Al(ads) on Rh(211) was studied in RPBE//rev-vdW-DF2 (remark: the same calculation in rev-vdW-DF2 missed its lab check), where its formation energy (against Al(s)) equals -1.81 eV.

Within one-shot HSE06 on r2SCAN+rVV10 orbitals and geometries, a free-standing (010) film of 6 cation layers cut from polar orthorhombic (Pca21) Hf0.5Zr0.5O2 (polar axis c, Hf and Zr in alternate planes, with 3 H2O taken up on each face per 27 Å² cell) (remark: not checked against measurements) is found to have an energy relative to the bulk monoclinic (P21/c) phase and free H2O at 0 K of -7.2 meV per cation and an energy of the crystal that it was cut from relative to the bulk monoclinic (P21/c) phase of 66.1 meV per cation.

Within r2SCAN+rVV10, an N dangling bond (backed by two Si) near the interface of nitrided SiO2 on Si(110) (0.3 Å into the amorphous SiO2 from interface 2, total charge 0, reaction: N• + H2 → N-H + H) (remark: one path at one site in one model; the released atom ends up bonded, not free; not checked against measurements) is found to have a forward barrier of 0.61 eV, a reverse barrier of 1.52 eV and a reaction energy (final less initial state) of -0.90 eV.

Within HSE06, a vacancy–hydrogen defect pair (v$_{\mathrm{Ga}}$–H$_{\mathrm{i}}$) in CuAu-I ordered In$_{0.5}$Ga$_{0.5}$As in P-4m2 (atomically ordered alloy, global-minimum geometry for each charge state q) (remark: not checked against measurements) is found to have a relaxation volume (charge -2, Fermi level at the valence band top) of -6.3 Å³, a relaxation volume (charge -2, Fermi level at the conduction band bottom) of -39.4 Å³, a slope of the formation energy with tensile biaxial strain in the (001) plane (charge -2, Fermi level at the valence band top) of 63 meV/%, a slope of the formation energy with tensile strain under uniaxial stress along [100] of the tetragonal cell (charge -2, Fermi level at the valence band top, minimum over orientations) of 30 meV/% and a slope of the formation energy with tensile strain under uniaxial stress along [100] of the tetragonal cell (charge -2, Fermi level at the valence band top, maximum over orientations) of 32 meV/%.

the fluorine–scandium neutral-atom pair in isolation (classical trajectories on the repulsive branch of the lowest potential curve found, at the stated c.m. energy) was studied in scalar-relativistic MP2 (remark: not checked against measurements), where its momentum-transfer cross section (at 100 eV) equals 2.19 Å², its momentum-transfer cross section (at 300 eV) equals 1.27 Å², its momentum-transfer cross section (at 1000 eV) equals 0.612 Å² and its momentum-transfer cross section (at 3000 eV) equals 0.249 Å².

the reaction Al(Me-amd)Cl* → AlCl* + Me-amd* on Al-terminated θ-CuAl2(001) (Me-amd: N,N'-dimethylacetamidinate) was studied in optB88-vdW//rev-vdW-DF2 (remark: this method puts whole depositions too far uphill), where its reaction energy (each species adsorbed separately) equals 0.51 eV.

Within LAK on r2SCAN geometries, a Zn atom (bonded to 4 O; 3.52 Å from the defect) at an O vacancy (charge 0; the missing O was bonded to 1 In, 2 Ga and 1 Zn; nearest metals Ga at 1.7 Å, Zn at 1.8 Å, In at 2.4 Å, Ga at 2.5 Å and Ga at 3.4 Å) in InGaZnO$_{4}$ (amorphous, low density, 5.53 g/cm³) (remark: such values missed their lab check; a learned potential made the glass) is found to have a quadrupole coupling C_Q of ⁶⁷Zn of -24.7 MHz.

gaseous SeCl(NMe2)⁺ (doublet, cation of: chloro(dimethylamido)selenium) was studied in ωB97X-D3(BJ), where its Se-Cl distance equals 2.093 Å, its Se-N distance equals 1.774 Å and its Cl-Se-N angle equals 101 degrees.

An N atom (bonded to 2 C and Mo; N-C 1.46 Å, N-Mo 1.96 Å) of intact adsorbed Mo(NMe2)4 on Ru(0001) slab with an ordered (2×2) overlayer of O adatoms in threefold hcp positions (¼ monolayer) (coverage 0.99 × 10¹⁴ cm⁻²) was studied in r2SCAN on r2SCAN+rVV10 geometries (remark: partly dissociated, with a bond stretched by over 18%), where its Bader charge of N (ground state) equals -1.13 e, its Bader charge of N (with the core hole, counting its charge) equals -1.15 e and its adsorbate's gain of Bader electrons with the core hole (which overstates the charge transfer) equals 0.86.

t-ZrO$_{2}$ (space group P42/nmc) co-doped with 6.25% Al and 3.12% Si on cation sites plus 1.56% compensating V_O per O site (cell and ions relaxed to zero stress, single Zr$_{29}$Al$_{2}$SiO$_{63}$ SQS cell) was studied in HSE06 (remark: not checked against measurements; the tetragonal cell is distorted, and is tetragonal only on average; the cell is held, and may deform if free), where its mean optical permittivity equals 4.55.

Within ωB97M-V//ωB97X-D3(BJ), the gas-phase dissociative ionization e⁻ + GeMe(OH)3 → Ge(OH)3⁺ + CH3 + 2 e⁻ (remark: not checked against measurements) is found to have a thermochemical threshold energy at 0 K of 11.16 eV.

initially unpassivated cubic TaN(100) with fluorine adsorbed to an areal density of 20.8 atoms/nm² (surface unit cell of 0.77 nm²) was studied in rev-vdW-DF2//r2SCAN+rVV10 (remark: a rebuilt layer, which a real surface needn't reach; r2SCAN+rVV10's magnetism here may be an artefact; the slab may be too thin; the starting surface has a lower form), where its work function equals 5.95 eV and its change in work function from the unmodified surface equals 2.43 eV.